Simulation summary

SrNiUSe3 in Cmcm, orthorhombic; r²SCAN; mean atoms-in-molecules (AIM) basin volume for Sr 19.3 Å³; mean atoms-in-molecules (AIM) basin volume for Ni 14.6 Å³; mean atoms-in-molecules (AIM) basin volume for U 20.6 Å³; mean atoms-in-molecules (AIM) basin volume for Se 30.3 Å³
C11H12O6 in P-1, triclinic; r2SCAN+rVV10; mean atoms-in-molecules (AIM) basin volume for C 8.5 Å³; mean atoms-in-molecules (AIM) basin volume for H 5.1 Å³; mean atoms-in-molecules (AIM) basin volume for O 15.7 Å³
C30H34O8 in C2, monoclinic; r2SCAN+rVV10; mean atoms-in-molecules (AIM) basin volume for C 8.5 Å³; mean atoms-in-molecules (AIM) basin volume for H 6.7 Å³; mean atoms-in-molecules (AIM) basin volume for O 13.2 Å³
IrTe6Cl3 in R-3c, rhombohedral; r2SCAN+rVV10; mean atoms-in-molecules (AIM) basin volume for Ir 19.8 Å³; mean atoms-in-molecules (AIM) basin volume for Te 29.8 Å³; mean atoms-in-molecules (AIM) basin volume for Cl 30.9 Å³
C17H16ClNO2 in P-1; r2SCAN+rVV10; mean atoms-in-molecules (AIM) basin volume for C 9.9 Å³; mean atoms-in-molecules (AIM) basin volume for H 6.5 Å³; mean atoms-in-molecules (AIM) basin volume for O 16.6 Å³; mean atoms-in-molecules (AIM) basin volume for N 15.0 Å³; mean atoms-in-molecules (AIM) basin volume for Cl 30.2 Å³
Hf2VAl3 in P63/mmc, hexagonal; r²SCAN; mean atoms-in-molecules (AIM) basin volume for Hf 17.6 Å³; mean atoms-in-molecules (AIM) basin volume for V 16.0 Å³; mean atoms-in-molecules (AIM) basin volume for Al 17.7 Å³
TiGaAl2 in P4/mmm, tetragonal; r²SCAN; mean atoms-in-molecules (AIM) basin volume for Ti 11.9 Å³; mean atoms-in-molecules (AIM) basin volume for Ga 20.4 Å³; mean atoms-in-molecules (AIM) basin volume for Al 14.4 Å³
YZr2Fe in Immm, orthorhombic; r²SCAN; mean atoms-in-molecules (AIM) basin volume for Y 17.3 Å³; mean atoms-in-molecules (AIM) basin volume for Zr 22.6 Å³; mean atoms-in-molecules (AIM) basin volume for Fe 24.7 Å³
Zr3TaSe8 in R-3m; r2SCAN+rVV10; mean atoms-in-molecules (AIM) basin volume for Zr 13.3 Å³; mean atoms-in-molecules (AIM) basin volume for Ta 13.6 Å³; mean atoms-in-molecules (AIM) basin volume for Se 31.0 Å³
Rh6Ga5 in Immm, orthorhombic; r²SCAN; mean atoms-in-molecules (AIM) basin volume for Rh 17.0 Å³; mean atoms-in-molecules (AIM) basin volume for Ga 10.7 Å³
PdAg6Au5 in Immm, orthorhombic; r²SCAN; mean atoms-in-molecules (AIM) basin volume for Pd 16.6 Å³; mean atoms-in-molecules (AIM) basin volume for Ag 15.7 Å³; mean atoms-in-molecules (AIM) basin volume for Au 18.9 Å³
Hf2ZnN in P63/mmc, hexagonal; r²SCAN; mean atoms-in-molecules (AIM) basin volume for Hf 14.2 Å³; mean atoms-in-molecules (AIM) basin volume for Zn 21.9 Å³; mean atoms-in-molecules (AIM) basin volume for N 11.8 Å³
Ca2NiIr3Si4 in P-4m2, tetragonal; r²SCAN; mean atoms-in-molecules (AIM) basin volume for Ca 12.4 Å³; mean atoms-in-molecules (AIM) basin volume for Ni 14.1 Å³; mean atoms-in-molecules (AIM) basin volume for Ir 25.9 Å³; mean atoms-in-molecules (AIM) basin volume for Si 11.9 Å³
C20H15Br2NO in P-1, triclinic; r2SCAN+rVV10; mean atoms-in-molecules (AIM) basin volume for C 10.7 Å³; mean atoms-in-molecules (AIM) basin volume for H 6.5 Å³; mean atoms-in-molecules (AIM) basin volume for O 16.0 Å³; mean atoms-in-molecules (AIM) basin volume for N 12.7 Å³; mean atoms-in-molecules (AIM) basin volume for Br 36.4 Å³
Y2ZrCu in P4/mmm; r²SCAN; mean atoms-in-molecules (AIM) basin volume for Y 18.7 Å³; mean atoms-in-molecules (AIM) basin volume for Zr 33.9 Å³; mean atoms-in-molecules (AIM) basin volume for Cu 25.1 Å³
FeNi3Zn in C2/m, monoclinic; r²SCAN; mean atoms-in-molecules (AIM) basin volume for Fe 10.7 Å³; mean atoms-in-molecules (AIM) basin volume for Ni 11.5 Å³; mean atoms-in-molecules (AIM) basin volume for Zn 11.0 Å³
Cs3AuBrF in P21/m, monoclinic; r2SCAN+rVV10; mean atoms-in-molecules (AIM) basin volume for Cs 39.7 Å³; mean atoms-in-molecules (AIM) basin volume for Au 51.2 Å³; mean atoms-in-molecules (AIM) basin volume for Br 47.3 Å³; mean atoms-in-molecules (AIM) basin volume for F 19.0 Å³
Hf2Co7 in Fmmm, orthorhombic; r²SCAN; mean atoms-in-molecules (AIM) basin volume for Hf 12.9 Å³; mean atoms-in-molecules (AIM) basin volume for Co 12.8 Å³
TiPd6Tl in P4/mmm, tetragonal; r²SCAN; mean atoms-in-molecules (AIM) basin volume for Ti 9.5 Å³; mean atoms-in-molecules (AIM) basin volume for Pd 16.4 Å³; mean atoms-in-molecules (AIM) basin volume for Tl 17.4 Å³
Rb2CeU3O12 in R-3m, rhombohedral; r²SCAN; mean atoms-in-molecules (AIM) basin volume for Rb 31.7 Å³; mean atoms-in-molecules (AIM) basin volume for Ce 16.0 Å³; mean atoms-in-molecules (AIM) basin volume for U 14.3 Å³; mean atoms-in-molecules (AIM) basin volume for O 17.8 Å³
Ni2SbTe3 in C2/m, monoclinic; r²SCAN; mean atoms-in-molecules (AIM) basin volume for Ni 13.0 Å³; mean atoms-in-molecules (AIM) basin volume for Sb 26.4 Å³; mean atoms-in-molecules (AIM) basin volume for Te 28.3 Å³
SrVO3 in Cmcm, orthorhombic; r2SCAN+U; mean atoms-in-molecules (AIM) basin volume for Sr 19.9 Å³; mean atoms-in-molecules (AIM) basin volume for V 8.0 Å³; mean atoms-in-molecules (AIM) basin volume for O 18.6 Å³
Mn2Pd2Au in C2/m, monoclinic; r²SCAN; mean atoms-in-molecules (AIM) basin volume for Mn 11.4 Å³; mean atoms-in-molecules (AIM) basin volume for Pd 17.2 Å³; mean atoms-in-molecules (AIM) basin volume for Au 19.5 Å³
NiNp3O10 in P-1, triclinic; r2SCAN+U; mean atoms-in-molecules (AIM) basin volume for Ni 8.9 Å³; mean atoms-in-molecules (AIM) basin volume for Np 14.4 Å³; mean atoms-in-molecules (AIM) basin volume for O 14.6 Å³